Mg5Zn3O8 [P2/m], neutral O vacancy (site 4 of 4), 32-atom cell, from the pure elements by HSE06 (remark: doubtful: it includes the strain energy of another functional's geometry) => formation energy E_f 5.8 eV
AgCu3Zn4 [P4/mmm], neutral Zn-on-Cu antisite (ZnCu) (site 3 of 3), supercell size: 32 atoms by HSE06 => N(E) within ~0.4 eV of EF 0.213 states/eV per atom
InGa5N5Sb [P3m1], neutral Ga vacancy (VGa) (site 2 of 5), supercell size: 36 atoms by r²SCAN => average outward displacement of the defect's nearest neighbors -0.001 angstrom, largest host-atom relaxation distance 0.075 angstrom
Si2CGe [Cmm2], neutral C vacancy (site 2 of 2), 32-atom cell by PBEsol => N(E) within ~0.4 eV of EF 0.136 states/eV per atom
AgNCO [P2_1/m], 2D slab, 3-layer by GAM => ionization potential 7.5 eV
AgCu3Al12 [Fmmm], Pd dopant on a Cu site (PdCu) (next to 4 Ag and 8 Al), substitution level 1/6 by LDA (remark: doubtful: it includes the strain energy of another functional's geometry) => substitution energy -1.4 eV
Co3Pt4Ni2 [C2/m] by HISS => computed Eg 0.0 eV
CrPt4PdP [P4/mmm], Ni dopant on a Pt site (NiPt), substitution level 1/16 by PBEsol => N(E) within ~0.4 eV of EF 0.709 states/eV per atom, spin polarization near the Fermi level 72.63 %, net spin magnetic moment per cell 12.77 μ_B, max. atomic spin moment ms 3.021 μ_B
Ru4RhAl5, thin (110)-oriented layer, ≈9-Å-thick layer, film plane {310} in the underlying cubic frame by HSE12s+SOC => WF 4.1 eV
PtSeTe [P3m1], neutral Te-on-Pt antisite (site 5 of 5), 45-atom cell by r2SCAN+D3(BJ) => average outward displacement of the defect's nearest neighbors 0.248 angstrom, largest host-atom relaxation distance 0.344 angstrom
stannite copper zinc silicon selenide, In dopant on a Zn site (InZn), substitution level 1/4 by HSE06 (remark: doubtful) => net spin magnetic moment per cell 0.500 μ_B, max. atomic spin moment ms 0.158 μ_B
Ru2CoNi3Al6 [P3m1] by optB86b-vdW => N(E) within ~0.4 eV of EF 0.496 states/eV per atom
MnFeAl2 [I-4m2], (100) slab, 5.4 Å thick layer by HISS => computed Eg 0.0 eV
CaSnF6 [Fm-3m], Ga dopant on a Sn site (GaSn), substitution level 1/4 by r²SCAN => lattice parameter along the a axis 8.408 angstrom, average nearest-neighbor distance at the 6-coordinate dopant site 1.899 angstrom, relative change in mean atomic volume -1.303 %
PtNiSi2 [P2_1/m] by PBEsol => N(E) within ~0.4 eV of EF 0.305 states/eV per atom, polycrystalline shear modulus in the Voigt-Reuss-Hill approximation 82.94 GPa, Hill Young's modulus EH 217.7 GPa, νH 0.312, longitudinal sound velocity vl (polycrystalline) 5.621 km s⁻¹, vt (polycrystal) 2.938 km s⁻¹
Sc3Sn [Pm-3m], (111) slab, 10.3 Å thick layer by LDA (remark: doubtful: it includes the strain energy of another functional's geometry) => surface energy γ 1.3 J m-2